Computed values

Formula; System; Theory; Remark; Adsorption energy E_ads (negative = bound) [eV]; Change in adsorption energy relative to the clean surface (positive = weaker binding) [eV]
Ir(Me-amd)(CO)2 adsorbed on Ir(111) precovered with 15.5 Zn per nm²; 1.61 nm² cell, Me-amd: N,N'-dimethylacetamidinate; RPBE//rev-vdW-DF2; the same calculation in rev-vdW-DF2 missed its lab check on clean surfaces; 0.57; 2.03